A (001) film of Hf2PtAu (about 13 Å thick (on the ordered crystal's own axes), with Ti for the outermost Hf) was studied in DFT (r2SCAN) (remark: doubtful), where its E_vac − EF equals 3.71 eV.
The point defect B_C (site 2 of 6) in Ta3TiV2C6 (P3m1) (1/24 substitution) was studied in HISS (remark: doubtful: the cells may differ in a second way, such as a distortion that only some of them made, so their differences needn't come from the stated change), where its mean density of states in a window of roughly ±0.4 eV centred on EF equals 0.255 states/eV per atom.